First-principles data

eta-Mn3N2 in I4/mmm; PBEsol+DMFT (remark: not the ground state); maximum PM-phase persistent d-shell moment 4.089 Bohr magnetons; max. instantaneous d moment 4.211 Bohr magnetons
HfTi6Sn4 in R-3m; DFT-PBEsol; lowest ω_opt(Γ) (< 0 if imaginary) 59.23 cm⁻¹
Pu5Os3 in C2/c, substitutional Hf on the Pu site (6-fold site), site fraction 1/20; AM05; density of states within about 0.4 eV of the Fermi energy 2.813 states/eV per atom; spin polarization near the Fermi level 74.84 %; total spin moment per cell 90.41 Bohr magnetons; largest local magnetic moment (spin contribution) 4.885 Bohr magnetons
Ni6AuZn5 in P2/m; DFT-PBEsol; density of states within about 0.4 eV of the Fermi energy 0.459 states/eV per atom